According to MS1, the (101) face of Sc-Zr-In compound Sc5ZrIn4 (space group P4/mmm) (9.7 Å thick layer) has a DOS within ~0.2 eV of EF of 0.941 states/eV per atom.
According to r2SCAN meta-GGA, MgNi2Si2 (space group I4/mmm) has a DOS within ~0.2 eV of EF of 0.485 states/eV per atom.
According to DFT (PBEsol), a (110) film of MgY2Sc (about 7 Å thick) has a DOS within ~0.2 eV of EF of 1.950 states/eV per atom.
At the r2SCAN meta-GGA level, the (100) surface of TaGeSb (space group P4/nmm) (11.1 Å film) shows a DOS within ~0.2 eV of EF of 0.525 states/eV per atom.
According to HSE06 hybrid DFT, a (110) film of Sr5MgIn4 (about 9 Å thick, with Hg for the outermost In) (remark: doubtful) has a DOS within ~0.2 eV of EF of 0.591 states/eV per atom.
At the HSE06 hybrid DFT level, the (100) face of Ca-Ru-Sn compound CaRuSn (space group P4/nmm) (11.3 Å thick layer) shows a DOS within ~0.2 eV of EF of 0.325 states/eV per atom.
According to HSEsol, the (110) face of Ir-Rh-Co-Al compound IrRhCoAl3 (space group P4mm) (4.2 Å thick layer) (remark: doubtful) has a DOS within ~0.2 eV of EF of 0.385 states/eV per atom.
At the DFT (PBEsol) level, the (11-20) face of hafnium titanium molybdenum nitride HfTi2MoN4 (space group P-3m1) (7.3 Å thick layer) shows a DOS within ~0.2 eV of EF of 0.511 states/eV per atom.
At the DFT (PBEsol) level, the (11-20) face of Ni-Cu-Al compound Ni2CuAl5 (space group R3m) (5.6 Å thick layer) (remark: doubtful) shows a DOS within ~0.2 eV of EF of 0.522 states/eV per atom.
According to DFT-LDA, a (110) thin film of Y-Zn-In compound Y2ZnIn (thickness: approx. 8 Å) (remark: doubtful) has a DOS within ~0.2 eV of EF of 0.881 states/eV per atom.
At the HSE06 hybrid DFT level, the (001) surface of Hf2Mo2C3 (space group C2/m) (5.2 Å film) shows a DOS within ~0.2 eV of EF of 0.427 states/eV per atom.
At the DFT (PBEsol) level, the (11-20) face of strontium magnesium zinc germanide SrMgZn2Ge2 (space group P-3m1) (8.6 Å thick layer) shows a DOS within ~0.2 eV of EF of 0.196 states/eV per atom.
At the TM level, the (10-10) face of Mg-Ir-Pt-In compound Mg3Ir2PtIn3 (space group P-62m) (13.2 Å thick layer) shows a DOS within ~0.2 eV of EF of 0.416 states/eV per atom.
At the HSE06 hybrid DFT level, the (11-20) surface of CaAu3Zn3 (space group P63/m) (8.3 Å film) (remark: doubtful) shows a DOS within ~0.2 eV of EF of 0.271 states/eV per atom.
At the HSE06 hybrid DFT level, the (10-11) face of Nb-Ru compound Nb6Ru7 (space group R-3m) (13.1 Å thick layer) shows a DOS within ~0.2 eV of EF of 0.669 states/eV per atom.
At the DFT (PBEsol) level, the (110) face of Y-Ag-Zn compound Y4AgZn (space group P4/mmm) (10.0 Å thick layer) shows a DOS within ~0.2 eV of EF of 1.347 states/eV per atom.
According to DFT-LDA, ZrV2Te6 (space group C2/m) has a DOS within ~0.2 eV of EF of 0.784 states/eV per atom, a spin polarization ratio near the Fermi energy of 56.21 % and a highest spin moment of any atom of 1.210 μ_B.
At the HSE06 hybrid DFT level, the (10-11) face of Cr-Ru compound Cr8Ru5 (space group R-3m) (3.9 Å thick layer) shows a DOS within ~0.2 eV of EF of 0.453 states/eV per atom.
At the HSE06 hybrid DFT level, the (101) face of Ta-Ir-Zn compound Ta4Ir5Zn (space group P4/mmm) (11.4 Å thick layer) shows a DOS within ~0.2 eV of EF of 0.482 states/eV per atom.
At the HSE06 hybrid DFT level, the (100) surface of Ti2Bi (space group I4/mmm) (4.1 Å film) shows a DOS within ~0.2 eV of EF of 1.067 states/eV per atom.
According to SG4, a (100) film of CaCu9Cd2 (about 8 Å thick, with Ag for the outermost Cd) has a DOS within ~0.2 eV of EF of 0.386 states/eV per atom.
According to HISS, the (110) surface of Ni2Zr2Ge3 (space group Cmcm) (7.6 Å film) has a DOS within ~0.2 eV of EF of 0.397 states/eV per atom.
At the HSE06 hybrid DFT level, the (110) face of Mg-Ru-Ga compound MgRuGa (space group I4mm) (11.2 Å thick layer) shows a DOS within ~0.2 eV of EF of 0.393 states/eV per atom.
According to HSE06 hybrid DFT, the (100) surface of CaMnRuGe2 (space group I-4m2) (8.0 Å film) has a DOS within ~0.2 eV of EF of 0.322 states/eV per atom, a spin polarization ratio near the Fermi energy of -23.03 % and a highest spin moment of any atom of 3.996 μ_B.
At the r2SCAN meta-GGA level, the (001) face of scandium rhodium germanide Sc6Rh5Ge (space group Immm) (13.7 Å thick layer) shows a DOS within ~0.2 eV of EF of 0.523 states/eV per atom.
According to r2SCAN+rVV10, the (001) face of Co-Ni compound Co4Ni5 (space group I4/mmm) (6.9 Å thick layer) has a DOS within ~0.2 eV of EF of 0.999 states/eV per atom, a spin polarization ratio near the Fermi energy of -71.92 % and a highest spin moment of any atom of 2.100 μ_B.
At the PBEsol+SOC level, the (10-10) surface of D019 Fe3Ga (space group P63/mmc) (4.4 Å film) shows a DOS within ~0.2 eV of EF of 0.899 states/eV per atom, a highest spin moment of any atom of 2.351 μ_B and a largest absolute orbital contribution to an atom's magnetic moment of 0.063 μ_B.
At the r2SCAN meta-GGA level, the (100) face of calcium ruthenium rhodium carbide CaRuRhC2 (space group I-4m2) (3.7 Å thick layer) shows a DOS within ~0.2 eV of EF of 0.307 states/eV per atom.
According to r2SCAN+D3(BJ), the (110) surface of PdCu4Zn5 (space group P4/mmm) (6.3 Å film) has a DOS within ~0.2 eV of EF of 0.312 states/eV per atom.
According to r2SCAN+rVV10, a free-standing 2D crystal of nickel tin selenide Ni5SnSe2 (space group I4/mmm) (1 layer thick) has a DOS within ~0.2 eV of EF of 0.589 states/eV per atom.
At the DFT (PBEsol) level, a (100)-oriented Ag2H2F5 surface (space group Immm) (3.5 Å thick layer) shows a DOS within ~0.2 eV of EF of 0.357 states/eV per atom.
According to DFT (PBEsol), a (100)-oriented orthorhombic GdVO3 surface (11.2 Å thick layer) (remark: not the ground state) has a DOS within ~0.2 eV of EF of 0.736 states/eV per atom, a spin polarization ratio near the Fermi energy of 40.61 % and a highest spin moment of any atom of 6.885 μ_B.